Simulation summary

We ran PBEsol on r2SCAN geometries on Ru migration by the vacancy mechanism in Pd2Si in P-62m (on Pd's site, paired with a vacancy of Pd, rich limits set by the pure elements or spontaneous vacancies, ignoring other compounds) (remark: the same calculation in r2SCAN missed its lab check; diffusion in real samples may be far faster) and found that its activation energy of diffusion with equilibrium vacancies, Pd-rich is 3.12 eV and its activation energy of diffusion with equilibrium vacancies, Si-rich is 1.97 eV.

When Mn at the coincidence boundary between Ir (111) and hexagonal wurtzite AlN (000-1) terminated by N (one solute atom per 0.77 nm², matched at 4:3 surface cells, rotated by 30°, AlN strained by 1% and 1%) is calculated with RPBE (remark: not checked against measurements; an idealized interface, with no sites tried inside the AlN), the solute segregation energy to the lowest-energy site from a substitutional site in bulk Ir (negative if bound) is -0.37 eV.

We ran DD-r2SCAN on the Ti_Hf-Mg_Hf associate in HZO in Pc, #7 (an ordered alloy, in its lowest form at each charge) (remark: not checked against measurements) and found that its Ω_rel at q = 0 is -2.5 Å³, its strain derivative of the formation energy in charge state 0 under tensile biaxial strain in the (001) plane is 43 meV/% and its formation energy change per unit tensile strain under [100] uniaxial stress, defect charge 0 is 19 meV/%.

When Ti2AlC in P6_3/mmc, #194 (MAX-phase structure, in shear on (10-10) along [-12-10], other stresses relaxed) is calculated with DFT (r2SCAN), the strain perpendicular to the slip plane at a shear strain of 21% is 2.6 %, the strain perpendicular to the slip plane at a shear strain of 22.8% is 3.0 % and the strain perpendicular to the slip plane at a shear strain of 24.5% is 3.4 %.

When the Na_i-B_Si associate in alpha-quartz silica (charge +1, spin 1/2, about C1 symmetry) is calculated with r2SCAN on HSE06 geometries (remark: not fully relaxed), the sum of B atomic spin populations is 0.00 electrons, the sum of Na atomic spin populations is 0.00 electrons, the sum of O atomic spin populations is 1.01 electrons and the sum of Si atomic spin populations is -0.01 electrons.

We ran hybrid DFT (HSE06) on the point defect Co_Si in 3C-silicon carbide in F-43m, #216 (net spin 0 μB at charge +1 and 1 μB at charge 0) and found that its trap level E_t − E_v (+/0) is 0.97 eV and its trap depth E_c − E_t (+/0) is 1.26 eV.

When an O atom (bonded to 3 Ga; 3.39 Å from the defect) at interstitial H (charge +1; as a hydroxyl; nearest metals Ga at 2.5 Å, Ga at 2.5 Å, Ga at 2.7 Å, Ga at 2.9 Å and Ga at 3.1 Å) in amorphous form of Ga2O3 is calculated with LAK on r2SCAN geometries (remark: such values missed their lab check; a learned potential made the glass), the electric quadrupole coupling constant C_Q of the O-17 nucleus is 5.31 MHz.

We ran HSE06 on r2SCAN geometries on an In atom (bonded to 6 O; 2.50 Å from the defect) at interstitial H (charge +1; as a hydroxyl; nearest metals Zn at 2.3 Å, In at 2.5 Å, In at 2.5 Å, In at 2.7 Å and In at 2.8 Å) in indium zinc oxide (amorphous, 1 In per 3 Zn) (remark: such values missed their lab check, which had only other elements; a learned potential made the glass) and found that its ¹¹⁵In NMR quadrupolar coupling parameter C_Q is 158 MHz.

We ran PBEsol on r2SCAN+rVV10 geometries on a free-standing (210) film of 8 cation layers cut from antipolar orthorhombic (Pbca) ZrO2 (indexed on a 10.1 × 5.3 × 5.1 Å cell, with 6 H2O taken up on each face per 74 Å² cell) (remark: the same calculation in r2SCAN+rVV10 missed its lab check) and found that its specific surface energy (mean of both faces, relative to the crystal and free H2O at 0 K) is -0.38 J/m^2 and its mean H2O uptake energy per molecule, relative to the adsorbate-free film (negative if downhill) is -1.455 eV.

When a vacancy of Hf next to interstitial H in monoclinic HfO2 in P21/c (net spin 0 μB at charge -1 and 1 μB at charge -2, in a metastable form at charge -2) is calculated with hybrid DFT (HSE06) (remark: one charge is never the lowest (negative U)), the trap level E_t − E_v (-/2-) is 2.10 eV and the trap depth E_c − E_t (-/2-) is 3.62 eV.

When an O atom (bonded to 3 In and 1 Ga at 2.04 to 2.34 Å) in indium gallium oxide (amorphous, 2 In per 1 Ga) (defect-free, quenched sample 5) is calculated with LAK on r2SCAN geometries (remark: such values missed their lab check; a learned potential made the glass), the electric quadrupole coupling constant C_Q of the O-17 nucleus is 2.59 MHz.

We ran r2SCAN+rVV10 on a (111)-stacked superlattice of perovskite-structured CaTiO3 and CaHfO3 (3 and 1 cation planes in turn, stress-free, space group P21/c) (remark: not checked against measurements) and found that its mean bond distance around Ca is 2.454 Å, its smallest nearest-neighbor distance around Ca is 2.312 Å, its effective co-ordination number of calcium is 7.3, its maximum atomic displacement of Ca relative to its ideal position is 0.28 Å, its mean bond distance around Ti is 1.961 Å and its smallest nearest-neighbor distance around Ti is 1.935 Å.

We ran LAK on r2SCAN geometries on an O atom (bonded to 3 Ga; 2.80 Å from the defect) at interstitial H (charge -1; as H on metal; nearest metals Ga at 1.6 Å, Zn at 1.9 Å, Ga at 3.0 Å, Ga at 3.2 Å and Ga at 3.2 Å) in amorphous Ga-Zn oxide (Ga:Zn = 5:1) (remark: such values missed their lab check; a learned potential made the glass; usually not the lowest form at this charge) and found that its electric quadrupole coupling constant C_Q of the O-17 nucleus is 5.09 MHz.

We ran r2SCAN with half a core hole on an O atom (neighbours In at 2.08 Å (which has 6 O), In at 2.12 Å (5 O), In at 2.14 Å (5 O)) in indium zinc oxide (amorphous, 2 In per 1 Zn) (defect-free, quenched sample 4, 1 eV broadening, energy scale calibrated to ZnO's measured peak) (remark: such values missed their lab check; a learned potential made the glass) and found that its oxygen K-edge photoabsorption onset (defined by σ reaching 0.25 Mb) is 531.00 eV, its O K-edge XAS intensity-weighted average energy (IWAE, 528–548 eV) is 538.31 eV, its oxygen K-edge absorption peak energy (1st of 4 peaks) is 533.0 eV, its O K-edge XAS peak position (peak 2 of 4) is 539.5 eV, its hν at O K-edge XAS peak 3 of 4 is 542.1 eV and its photon energy of the 4th of 4 absorption maxima at the oxygen K edge is 547.0 eV.

When Rh in solid solution in tantalum nitride in P-6m2, #187 (rich limits set by the pure elements or spontaneous vacancies, ignoring other compounds) is calculated with optB86b-vdW on r2SCAN geometries (remark: not checked against measurements), the Q_int (equilibrium, Ta-rich, from the most stable site) is 9.56 eV and the Q_int (equilibrium, N-rich, from the most stable site) is 12.23 eV.

We ran HSE06 ΔSCF on r2SCAN geometries on P on N's site in wurtzite AlN in P63mc (charge +4, atom: Al with 4 N at 1.83 to 2.01 Å, 2 Al at 2.55 to 2.56 Å and 1 P at 2.57 Å, 2.6 Å from the defect) (remark: such values missed their lab check, which had only other elements; metastable, as the same atoms form a lower defect; an unsure alignment) and found that its Al 2p core-level shift (CLS) referenced to the ideal bulk crystal is 2.15 eV.

When Cu GB diffusion in fcc Rh (along the Σ3(112)[1-10] STGB) is calculated with DFT-PBEsol (remark: the same calculation in r2SCAN missed its lab check), the E(substitutional Cu) − E(most stable Cu state there) is 0.00 eV, the energy of the Cu–vacancy pair on the Rh lattice sites above the Cu ground-state configuration there is 1.71 eV and the energy of interstitial or interstitialcy Cu above the most favourable Cu configuration there is 1.88 eV.

When an O atom (bonded to 1 In, 1 Ga and 1 Zn; 2.51 Å from the defect) at an O vacancy holding two H (charge +2; as one H on metal and a hydroxyl; the missing O was bonded to 2 In and 2 Zn; nearest metals In at 2.1 Å, In at 2.1 Å, Zn at 2.2 Å, Zn at 2.5 Å and Ga at 3.4 Å) in amorphous InGaZnO4 quenched at 3 K/ps is calculated with DFT (r2SCAN) (remark: not checked against measurements; a learned potential made the glass; without the cell's charged background, about 0.2 eV higher per unit of positive charge; with the core hole its sign may differ), the O 1s XPS binding energy shift (initial-state approximation) referenced to the mean of all O sites in the defect-free film is -0.05 eV and the change in the atom's initial-state O 1s binding energy on introducing the defect is 0.24 eV.

We ran DFT (r2SCAN) on the recoil ejection of SiO from the surface of H-terminated Si0.5Ge0.5(100)-(2×1), one H per dimer atom, with added O at 0.8 nm⁻² (kick along the outward normal to the group SiO as a whole with ligands that it shared with its neighbours, which has 3 Si-Ge and 1 O-Si bonds to the surface and whose Si lies 2.83 Å below the highest atom, 1.22 nm² cell at 0 K) and found that its mean Si-Ge bond length between it and the substrate before the kick is 2.39 Å, its initial length of the O–Si bond to the surface is 1.65 Å, its r(Si–O) within the group, before the kick is 1.65 Å and its Q_Bader(group) before recoil is -0.48 e.

We ran r2SCAN on HSE06 geometries on the Mn_i-Ga_Si associate in diamond cubic silicon (charge 0, spin 2, about Cs symmetry, nucleus: Si with 3 Si at 2.35 to 2.39 Å, 1 Ga at 2.47 Å and 1 Mn at 2.70 Å, 2.7 Å from the atom with the most spin, mean of 2 alike) (remark: the isotropic part lacks core polarization) and found that its isotropic hyperfine constant a(²⁹Si) is -6.82 MHz and its ²⁹Si anisotropic hyperfine parameter b (with A∥ = a + 2b) is -2.24 MHz.

We ran DLPNO-CCSD(T)/CBS//B3LYP-D4 plus ωB97M-V/SMD solvation on the cleavage of the Si–N bond of the silicon nitride cluster model Si(OH)3-NHSiH3 by H3PO4 in aqueous solution (no further explicit waters, etchant at 1 mol/L, associative path) (remark: this method missed its lab check; the change with temperature is unreliable; ωB97M-V's Si-N barriers are far below those from measured etch rates) and found that its common logarithm of the transition-state theory (TST) rate per bond per second in 1 molar etchant at 80 °C is 6.2 and its common logarithm of the transition-state theory (TST) rate per bond per second in 1 molar etchant at 160 °C is 5.7.

We ran hybrid DFT (HSE06) on Cd on Ga's site next to interstitial Ga in wurtzite GaN in P63mc (charge +1, spin 1/2, about Cs symmetry, nucleus: N with 5 Ga at 2.00 to 2.17 Å, 2.02 Å from the atom with the most spin, mean of 2 alike) (remark: this charge is never the stable one) and found that its smallest-magnitude principal value of the ¹⁴N hyperfine tensor is 31.4 MHz, its intermediate-magnitude principal value of the ¹⁴N hyperfine tensor is 31.5 MHz, its largest-magnitude principal value of the ¹⁴N hyperfine tensor is 39.8 MHz and its core contribution to A_iso(¹⁴N) is -2.15 MHz.

When gaseous SbMe2(OSiMe3)⁻ (doublet, anion of: dimethyl(trimethylsiloxo)antimony) is calculated with ωB97X-D3(BJ) (remark: the ion is at best metastable), the Hirshfeld charge on Sb is 0.05 e, the charge per CH3 ligand (Hirshfeld) is -0.19 e, the Hirshfeld fragment charge of the OTMS group is -0.68 e, the integrated spin density on the Sb atom (Hirshfeld partitioning) is 0.73, the Hirshfeld spin population per CH3 ligand is 0.05 and the Hirshfeld spin population of the OSiMe3 ligand is 0.17.

We ran HSE06 on r2SCAN geometries on a Zn atom (with a share of the trapped electrons; neighbours O at 1.98, 2.04 and 2.09 Å; nearest metal Zn at 2.44 Å; 2.46 Å from the defect) at interstitial H (charge -1; as a hydroxyl; nearest metals Zn at 2.4 Å, Zn at 2.5 Å, Zn at 2.5 Å, Zn at 2.8 Å and Zn at 3.1 Å) in gallium zinc oxide (amorphous, 1 Ga per 5 Zn) (remark: such values missed their lab check; a learned potential made the glass; it may ionize in a larger cell; metals trap two of the electrons, and in HSE06 such forms are almost never as stable as charge +1) and found that its ⁶⁷Zn NMR quadrupolar coupling parameter C_Q is -15.0 MHz and its quadrupole asymmetry parameter η is 0.34.

When Hf(cyclo[CCHCHCHCH])Cp(NH)Cl adsorbed on Hf/N-terminated HfN(100) is calculated with rev-vdW-DF2, the nearest-neighbor distance from adsorbate Hf to surface Hf is 3.36 Å, the shortest interfacial C–Hf bond, adsorbate C to surface Hf is 2.40 Å, the shortest interfacial Cl–Hf bond, adsorbate Cl to surface Hf is 2.60 Å, the shortest interfacial N–Hf bond, adsorbate N to surface Hf is 2.10 Å, the longest Hf-C bond length in the adsorbate is 2.53 Å and the length of the longest C-C bond within the adsorbed species is 1.46 Å.

When the TS of the protolysis MoCl2I2(g) + HI(g) → MoClI3(g) + HCl(g) (triplet path) is calculated with ωB97X-D3(BJ), the r_H–Cl (forming bond) is 1.42 Å and the forming-bond H-Cl Mayer BO is 0.63.

We ran RPBE+D4 on Ti on a Si site at the Si-terminated CoSi2(111)/bilayer graphene coincidence interface (one solute atom per 1.10 nm², matched at 3:7 surface cells, rotated by 10.9°, graphene strained by 0.1% and 0.1%) (remark: the same calculation in r2SCAN missed its lab check; an idealized interface, with no sites tried inside the graphene) and found that its Rice-Wang ΔW_sep per solute, solute retained on the cleaved CoSi2 surface (< 0 embrittling) is 0.03 eV.

We ran DFT (r2SCAN) on an O atom (bonded to 2 In and 2 Zn; 3.54 Å from the defect) at an O vacancy (charge 0; the missing O was bonded to 1 In and 3 Zn; nearest metals Zn at 1.5 Å, Zn at 1.6 Å, Zn at 1.6 Å, In at 2.4 Å and Zn at 3.6 Å) in a-InGaZnO (In:Ga:Zn = 1:1:4) (remark: not checked against measurements; a learned potential made the glass; with the core hole its sign may differ) and found that its O 1s XPS binding energy shift (initial-state approximation) referenced to the mean of all O sites in the defect-free film is 0.64 eV and its change in the atom's initial-state O 1s binding energy on introducing the defect is -0.16 eV.

When a surface Al atom (bonded to 6 O; 1.7 Å below the adsorbate-free surface's top heavy atom) beside reacted HCl (split into Cl (on Al) and H (on O)) on (1-102) face of alpha-phase Al2O3, hydroxylated to 4.1 terminally bound and 4.1 bridge-bonded OH per nm² (coverage 0.82 per nm²) is calculated with r2SCAN ΔSCF on r2SCAN+rVV10 geometries (remark: its lab check passed, but had no case like this; its calibration, in a metal, may not carry over; other products may be lower), the Al 2p3/2 core ionization energy (relative to the vacuum level of the surface with no adsorbate, calibrated using one experimental peak) is 79.21 eV.

When *CH3CH(CH3)OH → *CH3CH(CH3)O + *H on N(CH3)2*-precovered Mo(110), 4.5 N(CH3)2* nm⁻² (1.12 nm² cell) is calculated with rev-vdW-DF2 (remark: the layer rearranges into a higher form than its reference, and a lower one may exist), the breaking O-H bond distance at the TS is 1.19 Å, the imaginary frequency of the transition state (magnitude, rigid slab) is 1156 cm⁻¹, the net atomic Bader charges summed over the adsorbate in the transition state is -0.40 e and the ΔE_ZPE‡ for the forward reaction is -0.15 eV.

We ran optB88-vdW//rev-vdW-DF2 on bond scission SiH3Cl* → SiH3* + Cl* on Ru/Si-terminated CsCl-structure RuSi(110) bearing 6.2 coadsorbed CO per nm² (0.97 nm² cell) (remark: the same calculation in rev-vdW-DF2 missed its lab check on clean surfaces' barriers) and found that its transition-state energy referenced to the vapour-phase reactant is -0.11 eV and its E_TS(covered) − E_TS(clean), both relative to the gas phase is 0.56 eV.

We ran PBEsol ΔSCF on r2SCAN+rVV10 geometries on an O atom (bonded to H and C; donating an H bond to O) of intact adsorbed acetic acid on hydroxyl-terminated hexagonal La2O3(0001) with a surface OH density of 10.0 nm⁻² (coverage 0.83 per nm²) (remark: its lab check passed, but had no case like this; one of several forms of this termination; the surface is metastable, as it has a lower form; the substrate's O line converged slowly; at best metastable, as a reacted form is lower; a bond of the surface opens; a little less sure, as it converged slowly) and found that its oxygen 1s core-electron binding energy shift (ΔCEBE) from the same level in the substrate is 3.30 eV.